| compound | symmetry | case | theory | remark | result |
|---|---|---|---|---|---|
| Ba2FeHfO6 | Fm-3m, No. 225 | - | GGA-PBEsol | - | elastic stiffness c44 107.9 GPa; maximum site-projected spin moment 1.645 μ_B; Poisson's ratio (Hill) 0.246; longitudinal sound velocity vl (polycrystalline) 6.402 km/s; polycrystalline transverse sound velocity 3.717 km/s; Debye temperature ΘD from the average sound velocity 527.8 K |
| HfZrTaS6 | - | sheet, +1.2% biaxial strain in its plane | GGA-PBEsol | - | theoretical band-gap energy 0.00 eV |
| C5H5BO4 | P21/c, No. 14 | - | LDA | - | theoretical band-gap energy 2.44 eV |
| AlFe2Zn | I4/mmm, No. 139 | spins ferromagnetic | HSE12 | - | total magnetic moment per atom 1.35 μ_B/atom |
| C12H14N2O2Te4 | P21/c, No. 14 | - | TM | doubtful: it includes the strain energy of another functional's geometry | formation energy per atom -0.07 eV/atom |
| As3Ga7Sb4 | R3, No. 146 | - | HSE | - | theoretical band-gap energy 0.92 eV |
| CrCs4Se4 | I-42m, No. 121 | - | MGGAC | - | maximum site-projected spin moment 2.240 μ_B |
| NbTa2V4W2 | C2/m, No. 12 | on the lattice of Ta2NbW2Mo4 | PBEsol+DMFT | - | largest long-lived d-shell local moment in the paramagnetic state 0.534 μ_B; maximum equal-time d-shell moment 1.948 μ_B; QP mass enhancement 1.310 |
| Co2GeMg2 | P4/mbm, No. 127 | - | GGA-PBEsol | - | DOS near EF (about ±0.2 eV) 0.743 states/eV per atom; degree of spin polarisation around EF 2.41 %; polycrystalline shear modulus in the Voigt-Reuss-Hill approximation 54.55 GPa; Young's modulus (Voigt–Reuss–Hill average) 140.9 GPa; elastic stiffness c11 201.0 GPa; elastic stiffness c12 131.3 GPa |
| Pd2Pt6Zr | Imm2, No. 44 | - | TASK | - | DOS near EF (about ±0.2 eV) 0.818 states/eV per atom |
| HgMnSeTe | P3m1, No. 156 | - | PBEsol+DMFT | - | largest long-lived d-shell local moment in the paramagnetic state 4.538 μ_B; maximum equal-time d-shell moment 4.577 μ_B |
| GeIn2O6Pt | R3, No. 146 | +2.4% uniaxial strain along [0001] | r²SCAN | - | theoretical band-gap energy 0.00 eV |